V_Si near the interface of SiO₂ on polar 4H-SiC surfaces (interface model 4), 6.4 Å deep in 4H-SiC from interface 2, SiO₂ on the (0001̄) C face, 4-fold C-coordinated site | TASK (remark: one site in one model; the defect moves or rebonds away from this site; a broken-symmetry spin state; the same calculation in HSE06 missed its lab check) | spacing of the (q/q−1) and (q+1/q) charge transition levels, U_eff = ε(q/q−1) − ε(q+1/q), at q = +1: 0.79 eV | spacing of the (q/q−1) and (q+1/q) charge transition levels, U_eff = ε(q/q−1) − ε(q+1/q), at q = 0: -0.82 eV | spacing of the (q/q−1) and (q+1/q) charge transition levels, U_eff = ε(q/q−1) − ε(q+1/q), at q = -1: 1.07 eV
O vacancy defect near the interface of an amorphous SiO₂ film with a β-Ga₂O₃(2̄01) substrate, 1.0 Å into the β-Ga2O3 from interface 1, at a site bonded to 3 Ga + 1 Si | HISS (remark: one site in one model; not converged with the cell's size; the same calculation in HSE06 missed its lab check) | spacing of the (q/q−1) and (q+1/q) charge transition levels, U_eff = ε(q/q−1) − ε(q+1/q), at q = +1: -0.47 eV
V_In defect in the vicinity of the interface between Al₂O₃ and the As-terminated (001) surface of In₀.₅Ga₀.₅As, 2.3 Å into the In₀.₅Ga₀.₅As from interface 2, lower As-terminated (001) In₀.₅Ga₀.₅As surface against Al₂O₃, 4 As nearest neighbours | HISS (remark: one site in one model; the defect moves or rebonds away from this site; the same calculation in HSE06 missed its lab check) | spacing of the (q/q−1) and (q+1/q) charge transition levels, U_eff = ε(q/q−1) − ε(q+1/q), at q = 0: 0.02 eV
oxygen vacancy close to the Si(001)–SiO₂ interface in structural model 3, z = 4.2 Å into a-SiO₂ (z = 0 at interface 1), bonding neighbors: 2 Si | r²SCAN (remark: one site in one model; the same calculation in HSE06 missed its lab check) | spacing of the (q/q−1) and (q+1/q) charge transition levels, U_eff = ε(q/q−1) − ε(q+1/q), at q = +1: -2.04 eV
Si vacancy near the interface of HfO₂/SiO₂ on (110)-oriented Si, 6.5 Å into the Si from interface 4, the lower (110) face of Si against SiO2, at a site bonded to 4 Si | HISS (remark: one site in one model; a nearby site is lower; a lower state of another sort isn't counted; the same calculation in HSE06 missed its lab check) | spacing of the (q/q−1) and (q+1/q) charge transition levels, U_eff = ε(q/q−1) − ε(q+1/q), at q = +1: 0.44 eV | spacing of the (q/q−1) and (q+1/q) charge transition levels, U_eff = ε(q/q−1) − ε(q+1/q), at q = 0: 0.54 eV | spacing of the (q/q−1) and (q+1/q) charge transition levels, U_eff = ε(q/q−1) − ε(q+1/q), at q = -1: 0.34 eV
oxygen interstitial near the heterointerface of an amorphous Al₂O₃ film on amorphous InGa₃Zn₂O₈, 5.8 Å into a-InGa₃Zn₂O₈ from interface 1, q = +2: 1 O neighbours, q = -2: 1 Ga + 2 In + 1 Zn neighbours | HSE (remark: one site in one model; the defect moves or rebonds away from this site; this method missed its lab check) | spacing of the (q/q−1) and (q+1/q) charge transition levels, U_eff = ε(q/q−1) − ε(q+1/q), at q = +1: 0.20 eV
Al vacancy near the pseudomorphic Al₀.₅Ga₀.₅N/GaN(0001) interface, GaN (0001̄) N-face against Al₀.₅Ga₀.₅N, interface 2, 6.0 Å into Al₀.₅Ga₀.₅N, site bonded to 4 N | HSE (remark: one site in one model; a broken-symmetry spin state; this method missed its lab check) | spacing of the (q/q−1) and (q+1/q) charge transition levels, U_eff = ε(q/q−1) − ε(q+1/q), at q = 0: 0.69 eV
oxygen interstitial near the heterointerface of an amorphous HfO₂ film on amorphous SiO₂, distance to interface 2 = 3.4 Å, in a-HfO₂, CN(O) = 2 at q = +2, CN(Hf) = 4 at q = -2 | r²SCAN (remark: one site in one model; its depth differs with its charge; the same calculation in HSE06 missed its lab check) | spacing of the (q/q−1) and (q+1/q) charge transition levels, U_eff = ε(q/q−1) − ε(q+1/q), at q = 0: 2.34 eV
O_i in a-In-Ga-Zn-O (In:Ga:Zn = 2:1:2), at a site where it rests at charge 0 as a peroxide ion, with O bonded to Ga at 1.97 Å, In at 2.24 Å, and O bonded to Zn at 1.98 Å, Zn at 2.00 Å, Zn at 2.43 Å | r²SCAN (remark: a learned potential made the glass; not checked against measurements, and a related check on crystals missed; a single hole may be bound too weakly; one site in one model; a lower form exists; includes a lasting rearrangement of the glass) | effective correlation energy U_eff: -0.47 eV
N replacing O near the interface of an amorphous HfO₂ layer on amorphous InGa₃Zn₂O₈, z = 1.1 Å into a-HfO₂ (z = 0 at interface 1), bonding neighbors: 3 Hf | r²SCAN (remark: one site in one model; includes a wider rearrangement of the stack; not converged with the cell's size; the same calculation in HSE06 missed its lab check) | spacing of the (q/q−1) and (q+1/q) charge transition levels, U_eff = ε(q/q−1) − ε(q+1/q), at q = +4: 0.57 eV | spacing of the (q/q−1) and (q+1/q) charge transition levels, U_eff = ε(q/q−1) − ε(q+1/q), at q = +3: -0.09 eV | spacing of the (q/q−1) and (q+1/q) charge transition levels, U_eff = ε(q/q−1) − ε(q+1/q), at q = +2: -0.26 eV | spacing of the (q/q−1) and (q+1/q) charge transition levels, U_eff = ε(q/q−1) − ε(q+1/q), at q = +1: -0.07 eV | spacing of the (q/q−1) and (q+1/q) charge transition levels, U_eff = ε(q/q−1) − ε(q+1/q), at q = 0: -0.14 eV
Cu on Si's site near the interface of pseudomorphic Si0.75Ge0.25 on Si(001), 2.0 Å deep in Si₀.₇₅Ge₀.₂₅, measured from interface 1, 4-fold coordinated by Si | HISS (remark: one site in one model) | spacing of the (q/q−1) and (q+1/q) charge transition levels, U_eff = ε(q/q−1) − ε(q+1/q), at q = 0: 0.36 eV | spacing of the (q/q−1) and (q+1/q) charge transition levels, U_eff = ε(q/q−1) − ε(q+1/q), at q = -1: 0.52 eV | spacing of the (q/q−1) and (q+1/q) charge transition levels, U_eff = ε(q/q−1) − ε(q+1/q), at q = -2: 0.45 eV
near-interface V_Ga, fully strained (pseudomorphic) Al₀.₂₅Ga₀.₇₅N on GaN(0001), GaN (0001̄) N-face against Al₀.₂₅Ga₀.₇₅N, interface 2, 6.1 Å into Al₀.₂₅Ga₀.₇₅N, site bonded to 4 N | TASK (remark: one site in one model; the same calculation in HSE06 missed its lab check) | spacing of the (q/q−1) and (q+1/q) charge transition levels, U_eff = ε(q/q−1) − ε(q+1/q), at q = -1: 0.38 eV | spacing of the (q/q−1) and (q+1/q) charge transition levels, U_eff = ε(q/q−1) − ε(q+1/q), at q = -2: 0.42 eV
Si vacancy close to the SiO₂/strained Si₀.₇₅Ge₀.₂₅(110) interface (in-plane lattice constant of Si), distance into Si₀.₇₅Ge₀.₂₅ from interface 1: 0.8 Å, first coordination shell of 1 O and 3 Si | TASK (remark: one site in one model; includes a wider rearrangement of the stack; a charge may be bound only by the small cell; the same calculation in HSE06 missed its lab check) | spacing of the (q/q−1) and (q+1/q) charge transition levels, U_eff = ε(q/q−1) − ε(q+1/q), at q = 0: 0.63 eV | spacing of the (q/q−1) and (q+1/q) charge transition levels, U_eff = ε(q/q−1) − ε(q+1/q), at q = -1: 0.84 eV
N replacing O near the interface of an amorphous HfO₂ layer on amorphous InGaZn₄O₇, z = 0.7 Å into a-HfO₂ (z = 0 at interface 2), bonding neighbors: 3 Hf | r²SCAN (remark: one site in one model; includes a wider rearrangement of the stack; not converged with the cell's size; the same calculation in HSE06 missed its lab check) | spacing of the (q/q−1) and (q+1/q) charge transition levels, U_eff = ε(q/q−1) − ε(q+1/q), at q = +1: 0.44 eV
V_O near the interfaces of a Hf₀.₅Zr₀.₅O₂/SiO₂ bilayer on Si(001), 1.0 Å into amorphous SiO₂ from interface 4, the lower (001) face of Si against SiO₂, site bonded to 2 Si | HISS (remark: one site in one model; not converged with the cell's size; the same calculation in HSE06 missed its lab check) | spacing of the (q/q−1) and (q+1/q) charge transition levels, U_eff = ε(q/q−1) − ε(q+1/q), at q = +1: -1.59 eV
In vacancy near the pseudomorphic In₀.₅Ga₀.₅As/InP(001) interface, distance into InP from interface 1: 0.8 Å, first coordination shell of 2 As and 2 P | r²SCAN (remark: one site in one model; the defect moves or rebonds away from this site; a broken-symmetry spin state; the same calculation in HSE06 missed its lab check) | spacing of the (q/q−1) and (q+1/q) charge transition levels, U_eff = ε(q/q−1) − ε(q+1/q), at q = -1: -0.20 eV
O interstitial near the amorphous HfO₂/monolayer MoS₂ interface, inside the amorphous HfO₂ film, 3.7 Å off interface 2, +1 state bonded to 1 hafnium and 1 oxygen, -2 state bonded to 3 hafnium | r2SCAN+rVV10 (remark: one site in one model; the defect moves or rebonds away from this site; not converged with the cell's size; its depth differs with its charge; the same calculation in HSE06 missed its lab check) | spacing of the (q/q−1) and (q+1/q) charge transition levels, U_eff = ε(q/q−1) − ε(q+1/q), at q = 0: 2.04 eV | spacing of the (q/q−1) and (q+1/q) charge transition levels, U_eff = ε(q/q−1) − ε(q+1/q), at q = -1: -0.97 eV
interstitial H near the interface of ZrO₂/SiO₂ on Si(001), 1.3 Å into the amorphous SiO2 from interface 1, the upper (001) face of Si against SiO2, bonded to 1 O at charge +1, bonded to 1 Si at charge -1 | HISS (remark: one site in one model; its rebonding leaves an atom further out short of a bond; not converged with the cell's size; its depth differs with its charge; the same calculation in HSE06 missed its lab check) | spacing of the (q/q−1) and (q+1/q) charge transition levels, U_eff = ε(q/q−1) − ε(q+1/q), at q = 0: 0.28 eV
N vacancy near the interface of SiO2 on Si3N4 (model 2), z = 6.3 Å into a-Si₃N₄ (z = 0 at interface 2), bonding neighbors: 3 Si | TASK (remark: one site in one model; the defect moves or rebonds away from this site; not converged with the cell's size; the same calculation in HSE06 missed its lab check) | spacing of the (q/q−1) and (q+1/q) charge transition levels, U_eff = ε(q/q−1) − ε(q+1/q), at q = -1: 1.06 eV | spacing of the (q/q−1) and (q+1/q) charge transition levels, U_eff = ε(q/q−1) − ε(q+1/q), at q = -2: 0.34 eV
a Si vacancy near the interface of Si4O5N2 on Si(001), 7.7 Å into the Si from interface 1, at a site bonded to 4 Si | r²SCAN (remark: one site in one model; the same calculation in HSE06 missed its lab check) | spacing of the (q/q−1) and (q+1/q) charge transition levels, U_eff = ε(q/q−1) − ε(q+1/q), at q = -2: 0.54 eV
interstitial O near the interface of orthorhombic Hf0.5Zr0.5O2(100) on amorphous SiO2, 5.6 Å into the orthorhombic Hf0.5Zr0.5O2 from interface 2, bonded to 2 Hf + 1 O at charge 0, bonded to 2 Hf + 1 Zr at charge -2 | r²SCAN (remark: one site in one model; the same calculation in HSE06 missed its lab check) | spacing of the (q/q−1) and (q+1/q) charge transition levels, U_eff = ε(q/q−1) − ε(q+1/q), at q = -1: -0.74 eV
boron interstitial near the heterointerface of an amorphous Al₂O₃ film on amorphous InGaZn₄O₇, 1.2 Å deep in the amorphous InGaZn₄O₇ measured from interface #1, number of O bonds 3 for charge +3 e and 3 for charge +1 e | TASK (remark: one site in one model; includes a wider rearrangement of the stack; not converged with the cell's size; its depth differs with its charge; the same calculation in HSE06 missed its lab check) | spacing of the (q/q−1) and (q+1/q) charge transition levels, U_eff = ε(q/q−1) − ε(q+1/q), at q = +2: -2.68 eV
oxygen interstitial near the heterointerface of an amorphous HfO₂ film on amorphous InGaZnO₄, 1.1 Å into the amorphous HfO2 from interface 2, bonded to 1 Hf + 1 O + 1 Zn at charge +2, bonded to 3 Hf at charge -2 | HSE (remark: one site in one model; this method missed its lab check) | spacing of the (q/q−1) and (q+1/q) charge transition levels, U_eff = ε(q/q−1) − ε(q+1/q), at q = -1: -1.05 eV
near-interface V_P, fully strained (pseudomorphic) In₀.₅Ga₀.₅P on GaAs(001), distance into In₀.₅Ga₀.₅P from interface 1: 6.3 Å, first coordination shell of 2 Ga and 2 In | TASK (remark: one site in one model; includes a wider rearrangement of the stack; the same calculation in HSE06 missed its lab check) | spacing of the (q/q−1) and (q+1/q) charge transition levels, U_eff = ε(q/q−1) − ε(q+1/q), at q = -2: 0.02 eV
O at an interstitial site in low-density amorphous InGaZnO₄, ρ = 4.75 g cm⁻³, at a site where it rests at charge 0 as a peroxide ion, with O bonded to Ga at 1.90 Å, In at 2.28 Å, and O bonded to Zn at 2.15 Å, In at 2.25 Å, In at 2.26 Å | HSE06 (relaxed in HSE06) (remark: a learned potential made the glass; not checked against measurements, and a related check on crystals missed; one site in one model; includes a lasting rearrangement of the glass; a lower form of another sort isn't counted) | effective correlation energy U_eff: -1.01 eV
interstitial H near the interface of Al2O3 on Al0.25Ga0.75N(0001), 5.0 Å into the Al0.25Ga0.75N from interface 2, the N face, (000-1), of Al0.25Ga0.75N against Al2O3, bonded to 1 N at charge +1, bonded to 2 Al + 1 Ga at charge -1 | HISS (remark: one site in one model; the same calculation in HSE06 missed its lab check) | spacing of the (q/q−1) and (q+1/q) charge transition levels, U_eff = ε(q/q−1) − ε(q+1/q), at q = 0: -2.85 eV
V_O defect in the vicinity of the interface between Al₂O₃ and the Ga-terminated (001) surface of GaAs, 0.1 Å into the amorphous Al2O3 from interface 2, the lower cation-terminated (001) face of GaAs against Al2O3, at a site bonded to 1 Al + 2 Ga | r²SCAN (remark: one site in one model; the same calculation in HSE06 missed its lab check) | spacing of the (q/q−1) and (q+1/q) charge transition levels, U_eff = ε(q/q−1) − ε(q+1/q), at q = 0: 1.61 eV | spacing of the (q/q−1) and (q+1/q) charge transition levels, U_eff = ε(q/q−1) − ε(q+1/q), at q = -1: 0.20 eV
germanium vacancy (V_Ge) near the interface of SiO₂ with (001)-oriented Si₀.₅Ge₀.₅ biaxially strained to match silicon, distance into Si₀.₅Ge₀.₅ from interface 2: 6.2 Å, first coordination shell of 2 Ge and 2 Si | HSE (remark: one site in one model; not converged with the cell's size; this method missed its lab check) | spacing of the (q/q−1) and (q+1/q) charge transition levels, U_eff = ε(q/q−1) − ε(q+1/q), at q = 0: 0.50 eV | spacing of the (q/q−1) and (q+1/q) charge transition levels, U_eff = ε(q/q−1) − ε(q+1/q), at q = -1: 0.25 eV
interstitial C near the interface of Al2O3 on 4H-SiC(0001), 0.5 Å into the amorphous Al2O3 from interface 2, the C face, (000-1), of 4H-SiC against Al2O3, bonded to 1 C + 3 Si at charge +2, bonded to 2 Al + 1 C + 1 Si at charge -4 | HISS (remark: one site in one model; includes a wider rearrangement of the stack; involves a charge that breaks a bond of the interface's own; the defect moves or rebonds away from this site; not converged with the cell's size; the same calculation in HSE06 missed its lab check) | spacing of the (q/q−1) and (q+1/q) charge transition levels, U_eff = ε(q/q−1) − ε(q+1/q), at q = -3: 0.24 eV
V_As defect in the vicinity of the interface between HfO₂ and the In-terminated (001) surface of InAs, interface 1, upper (001) surface of InAs, cation-terminated, adjoining HfO₂: site 5.0 Å within InAs, bonded to 4 In | HISS (remark: one site in one model; the same calculation in HSE06 missed its lab check) | spacing of the (q/q−1) and (q+1/q) charge transition levels, U_eff = ε(q/q−1) − ε(q+1/q), at q = +2: -0.53 eV | spacing of the (q/q−1) and (q+1/q) charge transition levels, U_eff = ε(q/q−1) − ε(q+1/q), at q = +1: 1.12 eV | spacing of the (q/q−1) and (q+1/q) charge transition levels, U_eff = ε(q/q−1) − ε(q+1/q), at q = 0: -0.22 eV | spacing of the (q/q−1) and (q+1/q) charge transition levels, U_eff = ε(q/q−1) − ε(q+1/q), at q = -1: 0.55 eV
O_i in a-In-Ga-Zn-O (In:Ga:Zn = 2:1:1), site hosting a peroxide anion at net defect charge 0, cation–O distances 2.05 Å (Ga), 2.49 and 2.60 Å (both In) for one atom, 2.15 and 2.21 Å (both In) for the other | r²SCAN (remark: a learned potential made the glass; not checked against measurements, and a related check on crystals missed; a single hole may be bound too weakly; one site in one model; includes a lasting rearrangement of the glass; a lower form of another sort isn't counted) | effective correlation energy U_eff: -0.95 eV
O at an interstitial site in amorphous Ga-Zn oxide (Ga:Zn = 2:1 at. ratio), at a site where it rests at charge 0 as a peroxide ion, with O bonded to Ga at 1.95 Å, Zn at 2.03 Å, Ga at 2.03 Å, and O bonded to Ga at 1.99 Å, Zn at 2.22 Å | HSE06 (relaxed in HSE06) (remark: a learned potential made the glass; not checked against measurements, and a related check on crystals missed; one site in one model; includes a lasting rearrangement of the glass; a lower form of another sort isn't counted) | effective correlation energy U_eff: -1.25 eV